DFT results

We ran PBEsol on AuInBi(11-20) in P63mc (film thickness 9.0 Å) (remark: doubtful) and found that its vacuum work function is 3.95 eV.
We ran HISS on Lu12AsPS8 in Amm2 and found that its volume is 20.5 Å³/atom.
When Ba2ZnIn in Fm-3m is calculated with PBEsol, the density of electronic states g(E) within roughly 0.2 eV on either side of the Fermi level is 0.711 states/eV per atom and the ⟨vF⟩ is 5.066 10⁵ m/s.
When Pd5ZnBi in P4/mmm is calculated with mBEEF, the density of electronic states g(E) within roughly 0.4 eV on either side of the Fermi level is 0.517 states/eV per atom.
We ran r²SCAN+D4 on Ca3Zn2Si4 in C2/m and found that its density of electronic states g(E) within roughly 0.2 eV on either side of the Fermi level is 0.262 states/eV per atom.
When Sn3Se4(001) in C2/m (film thickness 12.4 Å) is calculated with HISS, the calculated band gap is 0.34 eV.
We ran SOGGA on La2Ni4AuSb3 in P-4m2 and found that its density of electronic states g(E) within roughly 0.4 eV on either side of the Fermi level is 0.583 states/eV per atom.
When TiW3 in Immm is calculated with EAM (force field), the volume is 16.3 Å³/atom.
When Au3Ag4Sn2 in C2/m is calculated with r²SCAN+rVV10, the density of electronic states g(E) within roughly 0.4 eV on either side of the Fermi level is 0.299 states/eV per atom.
When a Ti_Cr center in Rb2NaCrCl6 in Fm-3m (site fraction 1/4) is calculated with B3LYP, the calculated largest gap near EF is 2.014 eV, the net spin magnetization integrated over the cell is 10 Bohr magnetons and the largest local spin magnetic moment μ_spin is 2.714 Bohr magnetons.
When the (010) surface of BaV2O6 in C2/m (5.6 Å film) is calculated with PBEsol, the surface energy γ is 0.19 J/m².
When the (10-10) surface of Sc3FeGa3Sn2 in P-62m (18.0 Å film) is calculated with BEEF-vdW, the vacuum work function is 3.93 eV.
We ran PET-OMAD-S (machine-learned potential) on CaRuP in P4/nmm and found that its B0 is 84 GPa.
When RhTeBr in P21/m is calculated with rVV10, the lowest q = 0 optical phonon frequency ν_opt (minus sign if imaginary) is 65.96 1/cm.
We ran HISS on Ta3WMo2 in P4/mmm and found that its density of electronic states g(E) within roughly 0.2 eV on either side of the Fermi level is 0.654 states/eV per atom.
We ran PBEsol on orthorhombic manganese germanium nitride and found that its largest local spin magnetic moment μ_spin is 3.656 Bohr magnetons. In experiments on it, the ordered moment is 3.5 μB (for Mn, 298 K).
We ran r²SCAN+SOC on ZrAu2Al2(100) in P4/nmm (film thickness 8.1 Å) and found that its vacuum work function is 4.57 eV.
When a P_As center in ScPd4As2 in P42/mnm (site fraction 1/8) is calculated with r²SCAN+SOC, the density of electronic states g(E) within roughly 0.4 eV on either side of the Fermi level is 0.541 states/eV per atom.
We ran PBEsol on 3R-silver indium oxide(10-10) (film thickness 3.8 Å) and found that its surface energy γ is 1.35 J/m².
When VCr2Mn(100) in I4/mmm (film thickness 4.0 Å) is calculated with r2SCAN, the vacuum work function is 4.67 eV.
When Ti substituting for Cu in CuSiO3 in Pmma (1 in 6) is calculated with HSE06+D3(BJ) (remark: not the ground state), the calculated ε(lowest unoccupied) − ε(highest occupied) is 0.017 eV, the net spin magnetization integrated over the cell is 5 Bohr magnetons and the largest local spin magnetic moment μ_spin is 0.746 Bohr magnetons.
When CoNi7Ge4 in Pm is calculated with r2SCAN, the density of electronic states g(E) within roughly 0.4 eV on either side of the Fermi level is 0.472 states/eV per atom.
When a slab cut parallel to the (010) plane of Hf3Ti2In (approximately 13 Å in thickness, {110}-oriented with respect to the parent tetragonal axes) is calculated with r2SCAN, the vacuum work function is 4.05 eV.
When N substituting for C (site 2 of 2) in TiMoC in R3m (1 in 8) is calculated with WC, the density of electronic states g(E) within roughly 0.4 eV on either side of the Fermi level is 0.732 states/eV per atom.